Ba2Mg12Si7 (P-3, #147)
functional: r2SCAN
effective mass of electrons: 0.52 m_e

Bi2CaMn2 (P2_1/m, #11)
functional: r2SCAN
effective mass of electrons: 0.93 m_e